Computed values

wurtzite GaN (P63mc), Sn on Ga's site next to a vacancy of Ga, charge -1, spin 1/2, about C1 symmetry, nucleus: Ga with 4 N at 1.92 to 1.96 Å, 1.92 Å from the atom with the most spin, the lower in isotropic coupling's size of 2 such | DFT-HSE06 (remark: the isotropic part lacks core polarization) | ⁶⁹Ga isotropic hyperfine coupling -103 MHz | dipolar hyperfine coupling T(⁶⁹Ga) (A∥ = A_iso + 2T) 1.14 MHz
beta-Ga2O3, oxygen self-interstitial paired with the oxygen self-interstitial, charge -1, spin 1/2, about Ci symmetry, nucleus: Ga with 5 O at 1.84 to 1.98 Å, 1.97 Å from the atom with the most spin, mean of 2 alike | DD-PBE0 on HSE06 geometries (remark: this charge is never the stable one; the isotropic part lacks core polarization) | ⁶⁹Ga isotropic hyperfine coupling -33.2 MHz | dipolar hyperfine coupling T(⁶⁹Ga) (A∥ = A_iso + 2T) -0.67 MHz